Simulation summary

compound; case; method; remark; ΔE_B(O 1s, initial state) with respect to the pristine-film O average [eV]; initial-state ΔBE(O 1s) vs. the same atom without the defect [eV]
a-InGaZnO4 obtained at a quenching rate of 3 K ps⁻¹; "O atom (bonded to 2 In, 1 Ga and 2 Zn; to 2 In, 1 Ga and 1 Zn without the defect; 2.43 Å from the defect) at an O vacancy (charge +2; the missing O was bonded to 1 In, 1 Ga and 2 Zn; nearest metals Zn at 2.1 Å, Zn at 2.2 Å, Ga at 2.2 Å, In at 2.3 Å and Ga at 2.9 Å)"; r2SCAN meta-GGA; "not checked against measurements; a learned potential made the glass; without the cell's charged background, about 0.2 eV higher per unit of positive charge; with the core hole its sign may differ"; 0.28; 0.27